First-principles data

Crystal, Case, Method, Remark, Result
"amorphous multicomponent oxide with In, Ga and Zn cations in a mole ratio of 3:2:1", "Ga atom (bonded to 4 O; 3.14 Å from the defect) at an O vacancy (charge 0; the missing O was bonded to 1 In and 2 Ga; nearest metals In at 1.7 Å, Ga at 1.8 Å, Ga at 2.6 Å, Ga at 3.1 Å and In at 3.8 Å)", LAK on r2SCAN geometries, such values missed their lab check; a learned potential made the glass, gallium-71 quadrupolar coupling C_Q 17.2 MHz
amorphous Ga2O3, "Ga atom (neighbours O at 1.82, 1.97, 2.06 and 2.09 Å; H at 1.57 Å; nearest metal Ga at 3.12 Å; 1.57 Å from the defect) at an O vacancy holding one H (charge -1; as H on metal; the missing O was bonded to 3 Ga; nearest metals Ga at 1.4 Å, Ga at 1.7 Å, Ga at 2.1 Å, Ga at 3.1 Å and Ga at 3.5 Å)", LAK on r2SCAN geometries, such values missed their lab check; a learned potential made the glass; metals trap two of the electrons, gallium-71 quadrupolar coupling C_Q -47.4 MHz; electric field gradient asymmetry parameter 0.20
"amorphous multicomponent oxide with In, Ga and Zn cations in a mole ratio of 1:4:1", "Ga atom (bonded to 4 O at 1.82 to 1.85 Å), defect-free, melt-quenched sample 8", r2SCAN with semicore states, such values missed their lab check; a learned potential made the glass, gallium-71 quadrupolar coupling C_Q 12.7 MHz
amorphous Ga-Zn oxide (Ga:Zn = 1:1), "Ga atom (bonded to 4 O; 3.45 Å from the defect) at interstitial H (charge +1; as a hydroxyl; nearest metals Zn at 2.4 Å, Zn at 2.4 Å, Zn at 2.6 Å, Ga at 2.7 Å and Zn at 2.7 Å)", LAK on r2SCAN geometries, such values missed their lab check; a learned potential made the glass; includes a lasting rearrangement of the glass, gallium-71 quadrupolar coupling C_Q -20.5 MHz
amorphous In-Ga-Zn oxide (In:Ga:Zn = 2:3:1), "Ga atom (bonded to 5 O; 3.12 Å from the defect) at interstitial H (charge -1; as H on metal; nearest metals In at 1.9 Å, In at 1.9 Å, In at 2.8 Å, Ga at 3.0 Å and Ga at 3.1 Å)", r²SCAN, such values missed their lab check; a learned potential made the glass; usually not the lowest form at this charge; includes a lasting rearrangement of the glass, gallium-71 quadrupolar coupling C_Q 11.4 MHz; electric field gradient asymmetry parameter 0.86
a-GaZnO (Ga:Zn = 2:1), "Ga atom (bonded to 4 O; 2.75 Å from the defect) at interstitial H (charge +1; as a hydroxyl; nearest metals Zn at 2.3 Å, Ga at 2.4 Å, Zn at 2.5 Å, Ga at 2.7 Å and Ga at 3.2 Å)", HSE06 on r2SCAN geometries, such values missed their lab check; a learned potential made the glass; includes a lasting rearrangement of the glass, gallium-71 quadrupolar coupling C_Q -17.9 MHz
a-InGaO (In:Ga = 1:1), "Ga atom (bonded to 4 O at 1.83 to 1.88 Å) (the 3rd highest in coupling of 3 such), defect-free, melt-quenched sample 8", LAK on r2SCAN geometries, such values missed their lab check; a learned potential made the glass, gallium-71 quadrupolar coupling C_Q -17.7 MHz
a-InGaO (In:Ga = 1:2), "Ga atom (bonded to 6 O; 3.81 Å from the defect) at an O vacancy (charge +2; the missing O was bonded to 2 Ga; nearest metals Ga at 1.9 Å, Ga at 2.7 Å, Ga at 2.8 Å, In at 2.8 Å and Ga at 3.1 Å)", LAK on r2SCAN geometries, such values missed their lab check; a learned potential made the glass, gallium-71 quadrupolar coupling C_Q -29.3 MHz
amorphous In-Ga oxide (In:Ga = 2:1), "Ga atom (bonded to 5 O; 3.73 Å from the defect) at interstitial H (charge -1; as a hydroxyl; nearest metals Ga at 2.5 Å, In at 2.6 Å, In at 2.7 Å, Ga at 2.8 Å and In at 3.5 Å)", LAK on r2SCAN geometries, "such values missed their lab check; a learned potential made the glass; it may ionize in a larger cell; metals trap two of the electrons, and in HSE06 such forms are almost never as stable as charge +1; the sign means little, as η is near 1", gallium-71 quadrupolar coupling C_Q -10.2 MHz
a-InGaO (In:Ga = 1:5), "Ga atom (bonded to 4 O; 3.53 Å from the defect) at an O vacancy with two H 4.0 and 5.8 Å away (charge +2; as one H on metal and a hydroxyl; the missing O was bonded to 3 Ga; the metals nearest to the vacant site are Ga at 2.1 Å, Ga at 2.2 Å, Ga at 2.6 Å, Ga at 2.8 Å and Ga at 3.0 Å)", HSE06 on r2SCAN geometries, "such values missed their lab check; a learned potential made the glass; includes a lasting rearrangement of the glass; the sign means little, as η is near 1", gallium-71 quadrupolar coupling C_Q 20.7 MHz
non-crystalline InGaZnO4, "Ga atom (bonded to 5 O; 3.96 Å from the defect) at an O vacancy with one H 4.0 Å away (charge -1; as H on metal; the missing O was bonded to 1 In, 1 Ga and 1 Zn; the metals nearest to the vacant site are Ga at 1.4 Å, In at 1.7 Å, Zn at 2.2 Å, Zn at 3.3 Å and In at 3.5 Å)", LAK on r2SCAN geometries, "such values missed their lab check; a learned potential made the glass; metals trap two of the electrons, and in HSE06 such forms are almost never as stable as charge +1", gallium-71 quadrupolar coupling C_Q -9.9 MHz
a-GaZnO (Ga:Zn = 5:1), "Ga atom (bonded to 4 O; 3.44 Å from the defect) at interstitial H (charge -1; as a hydroxyl; nearest metals Ga at 2.4 Å, Zn at 2.5 Å, Zn at 2.5 Å, Ga at 2.6 Å and Ga at 2.7 Å)", LAK on r2SCAN geometries, such values missed their lab check; a learned potential made the glass; metals trap two of the electrons; includes a lasting rearrangement of the glass, gallium-71 quadrupolar coupling C_Q -13.6 MHz
"amorphous multicomponent oxide with In, Ga and Zn cations in a mole ratio of 1:2:1", "Ga atom (bonded to 4 O; to 5 O without the defect; 2.20 Å from the defect) at an O vacancy holding one H (charge +1; as H on metal; the missing O was bonded to 1 In and 2 Ga; nearest metals Ga at 1.8 Å, Ga at 2.2 Å, In at 3.3 Å, In at 3.4 Å and Ga at 3.5 Å)", HSE06 on r2SCAN geometries, such values missed their lab check; a learned potential made the glass, gallium-71 quadrupolar coupling C_Q 39.6 MHz